Simulation summary

## Ba2InO3F in P4/nmm, self-trapped hole
r²SCAN results
energy gain of the trapped state over the delocalized state: 0.06 eV
E$_t$ − E$_v$: 1.05 eV
lattice distortion energy: 0.99 eV

## tetragonal AgCu$_2$TaSe$_4$ (silver copper tantalum selenide) in P$\bar{4}$2m, excess electron self-trapped as a small polaron
r2SCAN+rVV10 results
remark: no self-trapped carrier was found
energy gain of the trapped state over the delocalized state: 0.00 eV

## CaAl2Te4 in P4/nbm, self-trapped electron
r2SCAN+rVV10 results
remark: no self-trapped carrier was found
energy gain of the trapped state over the delocalized state: 0.00 eV

## stannite copper zinc germanium selenide, excess electron self-trapped as a small polaron
r²SCAN results
remark: no self-trapped carrier was found
energy gain of the trapped state over the delocalized state: 0.00 eV

## AgCuCdSiSe4 in I-4, self-trapped hole
r²SCAN results
remark: no self-trapped carrier was found
energy gain of the trapped state over the delocalized state: 0.00 eV

## SrThBr6 in Pmma, self-trapped hole
r2SCAN+rVV10 results
energy gain of the trapped state over the delocalized state: 0.47 eV
E$_t$ − E$_v$: 1.04 eV
lattice distortion energy: 0.57 eV
migration barrier: 0.14 eV

## Ca3Al2P4 in C2/c, self-trapped electron
r²SCAN results
remark: no self-trapped carrier was found
energy gain of the trapped state over the delocalized state: 0.00 eV

## CuPdSbS3 in P212121, self-trapped hole
r²SCAN results
remark: no self-trapped carrier was found
energy gain of the trapped state over the delocalized state: 0.00 eV

## PtGeSe in Pca21, self-trapped hole
r²SCAN results
remark: no self-trapped carrier was found
energy gain of the trapped state over the delocalized state: 0.00 eV

## tetragonal Ag$_2$HgSiS$_4$ in I$\bar{4}$2m, excess electron self-trapped as a small polaron
r²SCAN results
remark: no self-trapped carrier was found
energy gain of the trapped state over the delocalized state: 0.00 eV

## B3 aluminum phosphide, excess electron self-trapped as a small polaron
r²SCAN results
remark: no self-trapped carrier was found
energy gain of the trapped state over the delocalized state: 0.00 eV

## monoclinic Ag$_2$Al$_2$Se$_3$S in C2, small hole polaron
r²SCAN results
remark: no self-trapped carrier was found
energy gain of the trapped state over the delocalized state: 0.00 eV

## orthorhombic Sc$_3$GaTe$_6$ (scandium gallium telluride) in Cmc2$_1$, excess electron self-trapped as a small polaron
r2SCAN+rVV10 results
remark: no self-trapped carrier was found
energy gain of the trapped state over the delocalized state: 0.00 eV

## monoclinic GaAl$_2$P$_3$ (gallium aluminum phosphide) in Cc, small hole polaron
r²SCAN results
remark: no self-trapped carrier was found
energy gain of the trapped state over the delocalized state: 0.00 eV

## wurtzite magnesium selenide in P6$_3$mc, excess electron self-trapped as a small polaron
r2SCAN+rVV10 results
remark: no self-trapped carrier was found
energy gain of the trapped state over the delocalized state: 0.00 eV

## triclinic Hf$_3$ZrO$_8$ (hafnium zirconium oxide) in P$\bar{1}$, small hole polaron
r²SCAN results
energy gain of the trapped state over the delocalized state: 0.39 eV
E$_t$ − E$_v$: 1.28 eV
lattice distortion energy: 0.89 eV